At the DFT (r2SCAN) level, Cu2MgIn2S5 (Cm) shows an enthalpy of formation of -0.82 eV/atom.

According to B3LYP, ZrBaN₂ (P4/nmm, #129) has an enthalpy of formation of -1.46 eV/atom.

At the DFT (r2SCAN) level, Ir₂VTaGe₂ (P-4m2, #115) shows an enthalpy of formation of -0.62 eV/atom.

At the DFT (r2SCAN) level, SrTh₂GeNb₂O₁₂ (C2/c, #15) shows an enthalpy of formation of -3.26 eV/atom.

According to DFT (r2SCAN), MoRe3B4 (P3m1) has an enthalpy of formation of -0.13 eV/atom.

At the DFT (r2SCAN) level, PbNb₂Zr (P4₂/mmc, #131) shows an enthalpy of formation of -0.01 eV/atom.

At the r²SCAN+rVV10 level, ZnRh2Se4 (Fd-3m) shows an enthalpy of formation of -0.59 eV/atom.

At the r²SCAN+rVV10 level, K₂CsAs (Fm-3m, #225) shows an enthalpy of formation of -0.48 eV/atom.

According to r²SCAN+rVV10, Tl2NbI5 (P4/mmm) has an enthalpy of formation of -0.53 eV/atom.

At the DFT (r2SCAN) level, AlGa₂InS₄ (P3m1, #156) shows an enthalpy of formation of -0.80 eV/atom.

At the DFT (r2SCAN) level, InMg₂N (P6₃/mmc, #194) shows an enthalpy of formation of -0.51 eV/atom.

According to DFT (r2SCAN), FeRuP8 (P-1) has an enthalpy of formation of -0.40 eV/atom.